Computed values

| Compound | Case | Theory | Remark | Shortest bond length of the H atom, to N [angstrom] | Atoms-in-molecules (AIM) net charge on the hydrogen atom [e] |
|---|---|---|---|---|---|
| interstitial H in a stack of monoclinic HfO2(010) between TiN(001) electrodes with 7.5 more O per nm² | 3.9 Å inside the electrode from interface 2, 9.4×10¹³ per cm² | r2SCAN | one site in one model; only metastable here | 1.030 | 0.21 |